Calculated properties

Mn2NiPt9 (space group No. 164); DFT-PBEsol; ΔE_mix vs. Pm-3m MnPt3 and Pm-3m NiPt3 9.963 meV/atom; VRH Poisson's ratio 0.321; isotropic aggregate V_P 4.589 km s⁻¹; transverse wave speed c_T in a polycrystalline solid 2.355 km s⁻¹; Θ_D (elastic) 323.2 K